- plutonium triiodide (Cmcm, #63): r2SCAN+D3(BJ) largest on-site spin moment 4.934 μB